r2SCAN+rVV10//rev-vdW-DF2 run on the reaction 2/3 Al(CH3)3(g) + MoO2I2(g) → Mo(s) + 2/3 AlI3(g) + 2 CO(g) + 3 H2(g) (remark: this method missed its lab check, putting depositions too far uphill) finished: reaction energy without zero-point or thermal corrections = 3.21 eV, ΔG_rxn (200 °C, each gas at 1 bar) = 0.35 eV, ΔG_rxn (300 °C, each gas at 1 bar) = -0.13 eV, ΔG_rxn (400 °C, each gas at 1 bar) = -0.60 eV
rev-vdW-DF2 run on the reaction Mo(C6H6)2(g) + 2 SiH2I2(g) → MoSi2(s) + C6H6(g) + 3 C2H2(g) + 4 HI(g) (remark: this method missed its lab check, putting depositions too far uphill) finished: reaction energy without zero-point or thermal corrections = 6.54 eV, ΔG_rxn (200 °C, each gas at 1 bar) = 2.56 eV, ΔG_rxn (300 °C, each gas at 1 bar) = 1.83 eV, ΔG_rxn (400 °C, each gas at 1 bar) = 1.08 eV
rev-vdW-DF2 run on reaction Pt(CH3)3Cp(g) + 71/4 O3(g) → Pt(s) + 8 CO2(g) + 21/4 H2(g) + 71/4 O2(g) + 7/4 H2O(g) (remark: this method missed its lab check, putting depositions too far uphill) finished: reaction energy without zero-point or thermal corrections = -59.82 eV, ΔG_rxn (200 °C, each gas at 1 bar) = -69.24 eV, ΔG_rxn (300 °C, each gas at 1 bar) = -71.09 eV, ΔG_rxn (400 °C, each gas at 1 bar) = -72.90 eV
RPBE//rev-vdW-DF2 run on reaction Ir(hfac)(CO)2(g) + (CH3)2NNH2(g) → Ir(s) + 2 CF3CHO(g) + CH3NCH2(g) + HCN(g) + 2 CO(g) + 1/2 H2(g), hfac: hexafluoroacetylacetonate (remark: this method missed its lab check, putting depositions too far uphill) finished: reaction energy without zero-point or thermal corrections = 3.10 eV, ΔG_rxn (200 °C, each gas at 1 bar) = -0.99 eV, ΔG_rxn (300 °C, each gas at 1 bar) = -1.73 eV, ΔG_rxn (400 °C, each gas at 1 bar) = -2.48 eV
rev-vdW-DF2 run on reaction Zr(CH3O)(MeCp)2(CH3)(g) + 2 SiH3CH3(g) → ZrSi2(s) + MeCpH(g) + cyclo[C(CH2)CHCHCHCH](g) + 3/2 C2H4(g) + HCHO(g) + 5 H2(g), MeCpH: 1-methylcyclopentadiene (remark: this method missed its lab check, putting depositions too far uphill) finished: reaction energy without zero-point or thermal corrections = 6.07 eV, ΔG_rxn (200 °C, each gas at 1 bar) = 1.44 eV, ΔG_rxn (300 °C, each gas at 1 bar) = 0.62 eV, ΔG_rxn (400 °C, each gas at 1 bar) = -0.19 eV
RPBE//rev-vdW-DF2 run on overall reaction Ni(CO)4 (g) + 2Al(CH3)2Cl (g) → NiAl (s) + Al(CH3)Cl2 (g) + 4CO (g) + 3CH3 (g) (remark: this method missed its lab check, putting depositions too far uphill) finished: reaction energy without zero-point or thermal corrections = 6.57 eV, ΔG_rxn (200 °C, each gas at 1 bar) = 2.97 eV, ΔG_rxn (300 °C, each gas at 1 bar) = 2.32 eV, ΔG_rxn (400 °C, each gas at 1 bar) = 1.67 eV
RPBE//rev-vdW-DF2 run on the reaction W(CH3)6(g) + 3 N2H4(g) → W(s) + 6 HCN(g) + 12 H2(g) (remark: this method missed its lab check, putting depositions too far uphill) finished: reaction energy without zero-point or thermal corrections = 5.36 eV, ΔG_rxn (200 °C, each gas at 1 bar) = -6.02 eV, ΔG_rxn (300 °C, each gas at 1 bar) = -7.83 eV, ΔG_rxn (400 °C, each gas at 1 bar) = -9.67 eV
r2SCAN+rVV10//rev-vdW-DF2 run on deposition of Mo5Si3(s) from 5 MoI4(g) and 16 SiH2I2(g) with release of 13 SiI4(g) and 16 H2(g) (remark: this method missed its lab check, putting depositions too far uphill) finished: reaction energy without zero-point or thermal corrections = -10.43 eV, ΔG_rxn (200 °C, each gas at 1 bar) = -12.54 eV, ΔG_rxn (300 °C, each gas at 1 bar) = -12.89 eV, ΔG_rxn (400 °C, each gas at 1 bar) = -13.27 eV
optB88-vdW//rev-vdW-DF2 run on Ni(CH2CHCH2)2 (g) + 12 O3 (g) = Ni (s) + 6 CO2 (g) + 5 H2 (g) + 12 O2 (g) (remark: this method missed its lab check, putting depositions too far uphill) finished: reaction energy without zero-point or thermal corrections = -41.02 eV, ΔG_rxn (200 °C, each gas at 1 bar) = -47.87 eV, ΔG_rxn (300 °C, each gas at 1 bar) = -49.17 eV, ΔG_rxn (400 °C, each gas at 1 bar) = -50.46 eV
r2SCAN+rVV10//rev-vdW-DF2 run on reaction 4 Al(CH3CH(CH2)CH3)3(g) + Cu(acac)2(g) → CuAl2(s) + 2 Al(CH3CH(CH2)CH3)2(acac)(g) + 4 CH3CH(CH3)CH3(g) + 4 CH3C(CH2)CH3(g), acac: acetylacetonate (remark: this method missed its lab check, putting depositions too far uphill) finished: reaction energy without zero-point or thermal corrections = -5.67 eV, ΔG_rxn (200 °C, each gas at 1 bar) = -9.23 eV, ΔG_rxn (300 °C, each gas at 1 bar) = -9.94 eV, ΔG_rxn (400 °C, each gas at 1 bar) = -10.63 eV
optB88-vdW//rev-vdW-DF2 run on reaction 1/7 Mo5Si3(s) + SiH4(g) → 5/7 MoSi2(s) + 2 H2(g) (remark: not checked against measurements) finished: reaction energy without zero-point or thermal corrections = -0.55 eV, ΔG_rxn (200 °C, each gas at 1 bar) = -1.04 eV, ΔG_rxn (300 °C, each gas at 1 bar) = -1.13 eV, ΔG_rxn (400 °C, each gas at 1 bar) = -1.22 eV
rev-vdW-DF2 run on reaction Cu(P(CH3)3)Cp(g) + 1/2 HCOOH(g) → Cu(s) + CpH(g) + P(CH3)3(g) + 1/2 CO2(g) (remark: this method missed its lab check, putting depositions too far uphill) finished: reaction energy without zero-point or thermal corrections = -0.35 eV, ΔG_rxn (200 °C, each gas at 1 bar) = -1.01 eV, ΔG_rxn (300 °C, each gas at 1 bar) = -1.13 eV, ΔG_rxn (400 °C, each gas at 1 bar) = -1.24 eV
RPBE//rev-vdW-DF2 run on the reaction Co(iPr-amd)2(g) + 5 SiH2Cl2(g) → CoSi2(s) + 3 SiCl2(g) + 6 C2H2(g) + 4 HCN(g) + 12 H2(g) + 4 HCl(g), iPr-amd: N,N'-diisopropylacetamidinate (remark: this method missed its lab check, putting depositions too far uphill) finished: reaction energy without zero-point or thermal corrections = 27.20 eV, ΔG_rxn (200 °C, each gas at 1 bar) = 8.36 eV, ΔG_rxn (300 °C, each gas at 1 bar) = 5.10 eV, ΔG_rxn (400 °C, each gas at 1 bar) = 1.80 eV
optB88-vdW//rev-vdW-DF2 run on balanced reaction 5 Ti(C6H6)2 + 12 SiHCl3 → Ti5Si3 + 10 C6H6 + 9 SiCl4 + 6 H2 (solid Ti5Si3, all other species gaseous) (remark: this method missed its lab check, putting depositions too far uphill) finished: reaction energy without zero-point or thermal corrections = -5.44 eV, ΔG_rxn (200 °C, each gas at 1 bar) = -9.50 eV, ΔG_rxn (300 °C, each gas at 1 bar) = -10.32 eV, ΔG_rxn (400 °C, each gas at 1 bar) = -11.13 eV
optB88-vdW//rev-vdW-DF2 run on reaction Co(Me-amd)2(g) + 7/4 SiH(CH3)3(g) → Co(s) + 7/4 Si(CH3)3(N(C(CH3)(NCH3))(CH3))(g) + 1/4 N2(g) + CH4(g), Me-amd: N,N'-dimethylacetamidinate (remark: this method missed its lab check, putting depositions too far uphill) finished: reaction energy without zero-point or thermal corrections = -2.73 eV, ΔG_rxn (200 °C, each gas at 1 bar) = -2.60 eV, ΔG_rxn (300 °C, each gas at 1 bar) = -2.60 eV, ΔG_rxn (400 °C, each gas at 1 bar) = -2.60 eV
r2SCAN+rVV10//rev-vdW-DF2 run on reaction 2 Pt(s) + SiH4(g) → Pt2Si(s) + 2 H2(g) (remark: not checked against measurements) finished: reaction energy without zero-point or thermal corrections = -2.43 eV, ΔG_rxn (200 °C, each gas at 1 bar) = -2.93 eV, ΔG_rxn (300 °C, each gas at 1 bar) = -3.02 eV, ΔG_rxn (400 °C, each gas at 1 bar) = -3.12 eV